First-principles data

ordered Ge2.5Si4.5C in Pmm2, Ga-for-Ge substitution (Ga_Ge) (next to 1 C), 1 in 20 / GGA-PBEsol / density of electronic states g(E) within roughly 0.4 eV on either side of the Fermi level 0.084 states/eV per atom
Mg4PtSi2 in R-3m, Ag-for-Pt substitution (Ag_Pt), 1 in 4 / HSE06 / density of electronic states g(E) within roughly 0.4 eV on either side of the Fermi level 0.277 states/eV per atom
Ba2CuN2 in I4/mmm, K-for-Ba substitution (K_Ba), 1 in 10 / r2SCAN+SOC / density of electronic states g(E) within roughly 0.4 eV on either side of the Fermi level 0.612 states/eV per atom
MnFe2Ni in P-6m2 / N12 / density of electronic states g(E) within roughly 0.4 eV on either side of the Fermi level 1.767 states/eV per atom / spin polarization near the Fermi level -15.84 % / largest atomic spin magnetic moment 2.454 μB